Simulation summary

When palladium indium selenide (Pd<sub>8</sub>In<sub>2</sub>Se) in P4/mmm, no. 123 (at the r2SCAN equilibrium geometry) is calculated with PBEsol + Boltzmann transport with a constant mean free path (remark: the same calculation in r2SCAN missed its lab check), the apparent carrier concentration from the magnitude of the mean Hall coefficient at 295 K is 0.935 ×10²² cm⁻³ and the 295 K Hall mobility per nm of MFP is 2.14 cm²/(V s). We ran RPBE//rev-vdW-DF2 on SiCl<sub>4</sub>(ads) → SiCl<sub>3</sub>(ads) + Cl(ads) on Si-terminated IrSi(011) (axes b < a < c) and found that its apparent activation barrier, referenced to the gas-phase reactant is 1.38 eV. We ran r2SCAN with semicore states on an In atom (bonded to 6 O at 2.11 to 2.30 Å) in low-density amorphous InGaZnO<sub>4</sub> (5.53 g/cm³) (pristine structure from quench run 2) (remark: such values missed their lab check, which had only other elements; a learned potential made the glass) and found that its indium-115 quadrupolar coupling C_Q is -141 MHz. We ran HISS + transition-state theory with r2SCAN prefactors on interstitial H in amorphous In-Ga oxide (In:Ga = 2:1) (180-atom sample no. 5) (remark: a learned potential made the glass; the activation energy is too high, to judge by measurements; the highest saddle's energy is only estimated) and found that its activation energy of the defect diffusion coefficient, charge +1, 100–400 °C is 1.30 eV and its lg(D<sub>0</sub> / cm² s⁻¹), charge state +1, Arrhenius fit over 100–400 °C is -0.7. When the reaction N-H* + Ru(tmm)(CO)3 → N-Ru(CO)3(tmm·H)* (Ru(tmm)(CO)3 = tricarbonyl(trimethylenemethane)ruthenium) at a full inhibitor layer of dichlorodimethylsilane (bound by SiMe2Cl2 + H* → SiC2H6Cl* + HCl; 2.6 per nm²) on amorphous Si3N4 with 4.3 NH2 and 4.3 NH per nm² (1.16 nm² cell, gas at 10 Pa) is calculated with transition-state theory on r2SCAN+rVV10 (remark: not checked against measurements; from a constrained structure, not a true saddle; its edge-sharing tetrahedra may be unusually reactive; one patch of a glass that a learned potential made; the product can fall back, so it assumes a further step that takes 1 s; the slab has a lower form; with estimated vibrations), the lg(r<sub>net</sub> / s⁻¹) per site, competing pathways excluded, T = 150 °C is -38.1, the lg(r<sub>net</sub> / s⁻¹) per site, competing pathways excluded, T = 250 °C is -33.4 and the lg(r<sub>net</sub> / s⁻¹) per site, competing pathways excluded, T = 350 °C is -30.2. We ran HSE06 + Boltzmann transport with a constant mean free path on covellite cupric sulfide (at the r2SCAN equilibrium geometry) (remark: the same calculation in r2SCAN missed its lab check; so anisotropic that a polycrystal's value can lie far from the mean) and found that its ordinary Hall coefficient R<sub>0</sub> at 295 K in a weak field parallel to a (negative for electron-like carriers) is 3.92 ×10⁻¹⁰ m³/C, its low-field ordinary R<sub>H</sub> (295 K, H ∥ c) is 6.55 ×10⁻¹⁰ m³/C and its 295 K ordinary Hall coeff. (low field, avg. over directions, − for electrons, + for holes) is 4.79 ×10⁻¹⁰ m³/C. We ran r2SCAN+rVV10//rev-vdW-DF2 on the SiH* → H* + Si* step on silicon-terminated Mo<sub>3</sub>Si(110) (remark: not checked against measurements) and found that its reaction energy E<sub>rxn</sub>, non-interacting separate adsorbates is 0.04 eV. When SiH<sub>3</sub>Br* → SiH<sub>3</sub>* + Br* on Si-terminated TiSi(210) (b < c < a) is calculated with r2SCAN+rVV10//rev-vdW-DF2 (remark: not checked against measurements), the reaction energy E<sub>rxn</sub>, non-interacting separate adsorbates is -0.19 eV.